Computed values

formula	symmetry	case	method	remark	result
PdCs2S2	Cmc21	Pt_Pd, 25% Pt-doped	DD-PBE0	-	computed widest gap near the Fermi level 2.347 eV; computed gap between filled and empty levels 2.347 eV
MnSr2S2F2	P-4m2	neutral V_Sr, 28-atom host supercell	HSE06	-	computed widest gap near the Fermi level 2.007 eV; computed gap between filled and empty levels 0.000 eV
SnGa2AuSr(100) surface	Imm2	slab thickness = 8.7 Å	PET-MAD-S 1.6 (machine-learned potential)	-	surface energy 0.71 J/m2
SnInSr2	P21/m	-	MACE-MPA-0 (machine-learned potential)	-	energy of formation -0.58 eV/atom
BiIn4Sb3S8	R-3m	-	BEEF-vdW	-	density of states within about 0.4 eV of the Fermi level 0.170 states/eV per atom
In4TlI5	Immm	neutral Cu_i, 30-atom host supercell	vdW-DF-C09	-	computed widest gap near the Fermi level 1.396 eV; computed gap between filled and empty levels 0.000 eV
MgCa2Li4Si2N6	C2/m	-	HSE06	-	computed widest gap near the Fermi level 4.588 eV; computed gap between filled and empty levels 4.588 eV
Y3Lu3Ru4Ni2	I4/mmm	-	LDA	doubtful: it includes the strain energy of another functional's geometry	energy of formation -0.37 eV/atom
HfY2N3(10-10) surface	P-3m1	slab thickness = 8.6 Å	r²SCAN	-	surface energy 2.33 J/m2
Sc3Sb2S	P-3m1	-	r2SCAN+rVV10	-	density of states within about 0.4 eV of the Fermi level 0.343 states/eV per atom
Ni6CoFe3	P21/m	-	HSE06	-	net moment 1.57 μB/atom
Mg3Al2GeO8	Cm	neutral Al-on-Mg antisite (site 3 of 3), 28-atom cell, from the pure elements	SOGGA	-	defect formation energy 0.58 eV
AlGa3InP5(100) surface	Imm2	slab thickness = 7.8 Å	PBEsol	-	mean distance to the nearest neighbour 2.356 Å; distance between the film's outermost nuclei 6.480 Å; shortest distance between two atoms 2.318 Å
Ta3TiC2Sn2	P3m1	-	HSE06	doubtful: it includes the strain energy of another functional's geometry	energy of formation -0.55 eV/atom
ZrS2I2	C2/m	freestanding sheet, number of layers: 1	HSE06+D3	-	computed smallest direct gap 2.424 eV
PbPd2Ce2(100) surface	P4/mbm	slab thickness = 7.8 Å	PET-OMat-S (machine-learned potential)	-	surface energy 0.77 J/m2